SnHgSr$_2$ (P4/mmm, no. 123)
functional: PBEsol
mean atomic volume: 31.3 Å³ per atom

In$_2$NiAg (P-6m2, no. 187)
functional: HSE12
mean atomic volume: 18.4 Å³ per atom